DFT results

## bare Cu(111) surface, ordered monolayer of the carboxylic acid C13H26O2 (R-COOH → RCOO* + ½ H2, R = dodecyl), molecular coverage 5.21 nm⁻², 2 per periodic cell
r2SCAN+rVV10 on rev-vdW-DF2 geometries results
remark: not checked against measurements
reaction energy per molecule (from the uncoated surface and the gas, negative if favourable): -1.78 eV
work function of the uncoated surface: 4.95 eV

## electron-impact ion-pair formation from gas-phase TaHCl$_3$ giving TaCl$_3$⁺ and H⁻
B2GP-PLYP-D3(BJ)//ωB97X-D3(BJ) results
remark: not checked against measurements
thermochemical threshold energy at 0 K: 9.78 eV

## ZnO, zinc–oxygen divacancy (V$_{\mathrm{Zn}}$–V$_{\mathrm{O}}$), charge +2, spin 1, about Cs symmetry, nucleus: Zn with 4 O at 1.94 to 2.01 Å, 2.01 Å from the atom with the most spin, mean of 2 alike, the higher in isotropic coupling's size of 2 such
HSE results
remark: the isotropic part lacks core polarization
isotropic ⁶⁷Zn hyperfine coupling a: -9.78 MHz
axial ⁶⁷Zn hyperfine coupling b (A∥ = a + 2b): 1.21 MHz

## gas-phase dissociation BH2(tBu) → BH(tBu) + H
r2SCAN-D4//ωB97X-D3(BJ) results
remark: not checked against measurements
bond dissociation energy at 0 K: 4.25 eV

## amorphous TiO$_2$ at 4.1 OH per nm² with surface O-MoOF$_3$* formed via O-H* + MoOF$_4$ → O-MoOF$_3$* + HF, reaction MoOF3* + H2 → MoHF3(OH)*, 1.46 nm² supercell, gas pressure 10 Pa
transition-state theory on ωB97M-V//r2SCAN+rVV10 results
remark: not checked against measurements; one patch of a glass that a learned potential made; the reference surface relaxed to a lower form; with estimated vibrations
log10 of the rate constant of the reaction from the adsorbed state in s⁻¹ (250 °C): -7.5

## clean Ru(0001) surface, reaction [C5H14NSi]* + Hf(MeCp)2Me(OMe) → Me* + [C5H14NSi]Hf(MeCp)2(OMe)* (Hf(MeCp)2Me(OMe) = methoxo(methyl)bis(methylcyclopentadienyl)hafnium) at a full inhibitor layer of (dimethylamino)trimethylsilane (bound by SiMe3(NMe2) → SiC5H14N* + ½ H2; 1.9 per nm²), 1.57 nm² supercell
rev-vdW-DF2//r2SCAN+rVV10 results
remark: not checked against measurements
reaction energy (from the separated reactants to the adsorbed products): 0.53 eV

## antipolar Pbca phase of Hf$_{0.5}$Zr$_{0.5}$O$_2$ with 6.25% of the cations replaced by La, another 3.12% by Ti and 1.56% of the O atoms removed for charge compensation, zero pressure, one Zr$_{15}$Hf$_{14}$La$_2$TiO$_{63}$ SQS
r2SCAN+rVV10 results
remark: not checked against measurements
shortest edge of the pseudocubic cell: 5.036 Å
middle edge of the pseudocubic cell: 5.106 Å
longest edge of the pseudocubic cell: 5.257 Å

## Mo (Im$\bar{3}$m, No. 229), under (112)[11$\bar{1}$] shear, all other stress components relaxed
r²SCAN results
remark: past the first instability in r2SCAN
true shear stress (at 28% shear strain): 20.7 GPa
true shear stress (at 31.5% shear strain): 21.7 GPa
true shear stress (at 35% shear strain): 22.4 GPa
true shear stress (at 38.5% shear strain): 22.2 GPa
true shear stress (at 42% shear strain): 20.1 GPa